Computed values

- InBi2 (space group P6/mmm): r2SCAN meta-GGA (remark: doubtful: the k-mesh, or the interpolation on it, may be too coarse) lattice constant a 5.735 Å, lattice constant c 3.297 Å
- Sr5CaZn6 (space group C2/m), point defect Hf_Sr (site 3 of 3), substitution level 1/15: r2SCAN meta-GGA lattice constant a 5.377 Å, lattice constant b 16.16 Å, lattice constant c 7.629 Å, mean distance from the doped site to its 14 nearest neighbours 3.271 Å, change in volume per atom -3.074 %
- 4Hb-TaS2 (space group P6_3/mmc), point defect Br_S (site 1 of 2), substitution level 1/24: r2SCAN+D3(BJ) lattice constant a 3.352 Å, lattice constant c 23.90 Å, mean distance from the doped site to its 3 nearest neighbours 2.747 Å, change in volume per atom 1.280 %
- Pd5Se4 (space group P2_1/c), point defect S_Se (site 1 of 2), substitution level 1/16: r2SCAN meta-GGA lattice constant a 6.660 Å, lattice constant b 4.625 Å, lattice constant c 11.18 Å, mean distance from the doped site to its 4 nearest neighbours 2.401 Å, change in volume per atom -0.706 %